Simulation summary

r2SCAN+rVV10 predicts that the reaction Si-O + CH3OH → Si-OCH3 + H-O of one molecule with one Si-O bond in Si32C16O48H32 model of organosilicate glass (SiCOH) in which one bridge in four is CH2 (TS, one typical site with d(Si–O) = 1.62 Å and ∠Si–O–Si = 143° before reaction, attacked Si bound to 3 O + 1 C, leaving O to 2 Si) (remark: the glass is a bond-switching model; a higher saddle may lie on the way) has a distance from the attacked Si to the leaving O of 2.03 Å, a distance from the attacked Si to the molecule's O of 1.74 Å, a distance from the molecule's O to the transferred H of 1.69 Å and a distance from the leaving O to the transferred H of 0.99 Å.

r2SCAN+rVV10 predicts that the reaction Si-O + HCl → Si-Cl + H-O of one molecule with one Si-O bond in amorphous Hf2Si2O5N2 network (at one 1.6 Å bond picked for a low transition state and for a low product, with the attacked Si bonded to 3 O and 1 N, and the leaving O to 1 Si and 1 Hf at an angle of 137° to the bond, in the product) (remark: a learned potential made the glass; other bonds change too; the attacked bond doesn't fully break) has a distance from the attacked Si to the leaving O of 1.77 Å, a distance from the attacked Si to the molecule's Cl of 2.24 Å, a distance from the molecule's Cl to the transferred H of 3.57 Å and a distance from the leaving O to the transferred H of 0.98 Å.

r2SCAN+rVV10 gives the reaction Si-O + HBr → Si-Br + H-O of one molecule with one Si-O bond in amorphous MgSiO3 network (1.64 Å Si–O bond, the one site taken for a low TS, attacked Si neighbours 4 O, leaving O neighbours 2 Si and 1 Mg, 124° and 130° to the bond, FS) (remark: a learned potential made the glass; other bonds change too) a distance from the attacked Si to the leaving O of 2.30 Å, a distance from the attacked Si to the molecule's Br of 2.26 Å, a distance from the molecule's Br to the transferred H of 2.11 Å and a distance from the leaving O to the transferred H of 0.99 Å.

r2SCAN+rVV10 gives the reaction Si-O + HCl → Si-Cl + H-O of one molecule with one Si-O bond in amorphous SiOₓ with x = 1.75 (modelled as Si40O70) (at one 1.65 Å bond picked for a low transition state, with the attacked Si bonded to 3 O and 1 Si, and the leaving O to 2 Si at an angle of 135° to the bond, with the molecule beside it, before it reacts) (remark: the glass is a bond-switching model) a distance from the attacked Si to the leaving O of 1.65 Å, a distance from the attacked Si to the molecule's Cl of 3.61 Å, a distance from the molecule's Cl to the transferred H of 1.30 Å and a distance from the leaving O to the transferred H of 2.90 Å.